* sinoite (disilicon dinitride oxide), substitutional Pd on the Si site (Pd_Si): DD-RSH-CAM (remark: a further charge may be stable; the carriers may be the host's own; a charge may not be stable) highest stable defect charge state 2 e
* amorphous indium gallium zinc oxide with an atomic ratio of In:Ga:Zn = 2:1:1, O atom (bonded to 2 In, 1 Ga and 1 Zn; 3.27 Å from the defect) at an O vacancy holding two H (charge +2; as one H on metal and a hydroxyl; the missing O was bonded to 1 In, 1 Ga and 1 Zn; nearest metals Ga at 1.8 Å, Zn at 2.1 Å, In at 2.1 Å, Ga at 3.0 Å and Zn at 3.6 Å): HSE06 on r²SCAN geometries (remark: such values missed their lab check; a learned potential made the glass; includes a lasting rearrangement of the glass) ¹⁷O quadrupolar coupling constant C_Q 2.98 MHz
* H₂S/Si₀.₅Ge₀.₅(100) with OH bonded to the dimer Si and H bonded to the dimer Ge, alternating from side to side along the row, adsorbed without dissociation, 0.82/nm²: RPBE-D3//r²SCAN+rVV10 (remark: not checked against measurements; one random arrangement of the alloy) adsorption energy, negative when adsorption is favourable -0.41 eV
* the gas-phase dissociative electron attachment e⁻ + W(PF3) → W⁻ + PF3: ωB97M-V//ωB97X-D3(BJ) (remark: not checked against measurements; includes a large, rough spin-orbit shift; a ground state's spin is unsure) Eth (thermochemical, 0 K) -0.27 eV
* short-circuited Ir(110)/Hf₀.₅Zr₀.₅O₂(001)/Ir(110) capacitor with a polar Pca2_1 film, 8 cation planes thick, ordered alloy, fcc Ir strained to fit the film, abrupt single-domain model, polarization counted from cubic fluorite, polarized from bottom to top, with one O vacancy in the outermost layer at the bottom interface, one per 79 Å², neutral cell, planes counted from the interface that the polarization points away from: r²SCAN+rVV10 (remark: not checked against measurements) average atoms-in-molecules (AIM) charge per cation in cation layer 1 2.56 e, average atoms-in-molecules (AIM) charge per cation in cation layer 2 2.67 e, average atoms-in-molecules (AIM) charge per cation in cation layer 3 2.67 e, average atoms-in-molecules (AIM) charge per cation in cation layer 4 2.67 e, average atoms-in-molecules (AIM) charge per cation in cation layer 5 2.67 e, average atoms-in-molecules (AIM) charge per cation in cation layer 6 2.67 e
* dried amorphous SiO2, with strained, exposed Si and 1.4 free OH per nm², surface Si atom (bonded to 5 O; 2.0 Å below the adsorbate-free surface's top heavy atom) beside reacted SiPh(OMe)3 (split into C8H11O2Si (on O) and CH3O (on Si)), coverage 0.69 per nm²: r²SCAN ΔSCF on r²SCAN+rVV10 geometries (remark: its lab check passed, but had no case like this; one small patch, and a learned potential made the glass; the surface is metastable, as it has a lower form; other products may be lower) Si 2p3/2 BE (vs. E_vac of the adsorbate-free surface, one-point calibration to experiment) 109.55 eV, silicon 2p3/2 core-electron binding energy shift (ΔCEBE) from the same level in the substrate 0.74 eV, initial-state contribution to the Si 2p3/2 core-level shift relative to the substrate peak 0.96 eV, Si 2p3/2 final-state shift vs. the substrate line -0.22 eV
* bare monoclinic ZrO2(-111), reaction Zr* + TaCl5(g) → [1 Ta in Zr's place, with 1 Cl adsorbed]* + ZrCl4(g) at a top Zr atom (originally bonded to 6 O), 1.33 nm² cell: rev-vdW-DF2//r²SCAN+rVV10 (remark: not checked against measurements) conversion reaction energy -1.13 eV
* HBr adsorbed on aminated monoclinic HfO2(001), with 3.8 bridging NH2 and 3.8 bridging OH per nm², coverage 0.95 per nm², intact: HSE06-D3//r²SCAN+rVV10 (remark: not checked against measurements; the surface is metastable, as it has a lower form; at best metastable, as a reacted form is lower in r2SCAN+rVV10) adsorption energy, negative when adsorption is favourable -0.43 eV
* amorphous indium gallium zinc oxide with an atomic ratio of In:Ga:Zn = 1:2:1, In atom (bonded to 4 O and 1 H; to 5 O without the defect; 1.92 Å from the defect) at an O vacancy holding one H (charge +1; as H on metal; the missing O was bonded to 1 In, 2 Ga and 1 Zn; nearest metals Ga at 1.8 Å, Ga at 2.1 Å, In at 2.2 Å, Zn at 2.4 Å and Zn at 3.6 Å): r2SCAN meta-GGA (remark: such values missed their lab check, which had only other elements; a learned potential made the glass) indium-115 quadrupolar coupling C_Q 320 MHz, quadrupolar asymmetry 0.81
* Ca and Si co-doped wurtzite AlN (4.17% and 4.17% of cation sites, respectively), zero external stress, random alloy modelled by one Al₄₄Ca₂Si₂N₄₈ SQS: DFT-LDA longitudinal acoustic velocity along c (open circuit) 10.69 km s⁻¹
* amorphous indium gallium zinc oxide with an atomic ratio of In:Ga:Zn = 3:1:2, O atom (bonded to 3 In at 2.02 to 2.23 Å), quenched sample no. 6, free of defects: HSE06 on r²SCAN geometries (remark: such values missed their lab check; a learned potential made the glass) ¹⁷O quadrupolar coupling constant C_Q 4.52 MHz
* molybdenum disilicide [I4/mmm], C11b phase, (110) equibiaxial tensile strain, relaxed along the plane normal: r2SCAN meta-GGA (remark: past the first instability in r2SCAN) Si–Si bond length (most elongated bond, biaxial strain ε = 10%) 2.935 Å, Si–Si bond length (most elongated bond, biaxial strain ε = 12%) 3.000 Å, Si–Si bond length (most elongated bond, biaxial strain ε = 14%) 3.068 Å, Si–Si bond length (most elongated bond, biaxial strain ε = 16%) 3.139 Å, Si–Si bond length (most elongated bond, biaxial strain ε = 18%) 3.217 Å
* 2H-aluminum nitride, complex formed by a native N interstitial and the H interstitial (Nᵢ–Hᵢ), charge +1, spin 1/2, about C1 symmetry, nucleus: Al with 4 N at 1.84 to 1.88 Å, 1.86 Å from the atom with the most spin: HSE06 hybrid DFT (remark: the isotropic part lacks core polarization) aluminum-27 A-tensor principal value closest to zero -21.4 MHz, aluminum-27 A-tensor principal value ranked second by magnitude -22.6 MHz, aluminum-27 A-tensor principal value with the largest magnitude -23.1 MHz
* β-Si₃N₄ (0001) with surface densities of 6.0 nm⁻² for NH₂ and 6.0 nm⁻² for NH, surface N atom (bonded to 2 H and Si, and to B of the adsorbate; donating an H bond to N; level with the adsorbate-free surface's top heavy atom) beside intact adsorbed BF3, coverage = 0.67/nm2: HSE06 ΔSCF on r²SCAN+rVV10 geometries (remark: its lab check passed, but had no case like this) N 1s BE (vs. E_vac of the adsorbate-free surface, one-point calibration to experiment) 403.65 eV, nitrogen 1s core-electron binding energy shift (ΔCEBE) from the same level in the substrate 3.21 eV
* B- and P-doped silica glass with B:P:Si = 3:2:14 (simulated as Si₂₈B₆P₄O₇₅), reaction B-O + HF → B-F + H-O of one molecule with one B-O bond, one typical scissile bond of 1.35 Å, first coordination shell of the attacked B: 3 O, of the leaving O: 1 B and 1 Si subtending 142°: r²SCAN+rVV10 (remark: barely checked against measurements; the glass is a bond-switching model; probably about 0.2 eV too low, to judge by coupled cluster on molecules; the highest of 2 saddles) ΔE‡ (relative to the separated gas molecule and glass) 0.74 eV, Ea (from the molecule's lowest state next to the bond) 1.20 eV
* polar orthorhombic (Pca21) HfO2 with Si on 6.25% of the cation sites, (111) film at +1% biaxial strain, one quasi-random Hf30Si2O64 cell, single domain, axis 1 the long one and 3 along the polarization as counted from fluorite: r²SCAN+rVV10 (remark: not checked against measurements) stiffness tensor element c44 86 GPa, stiffness tensor element c55 27 GPa, stiffness tensor element c66 95 GPa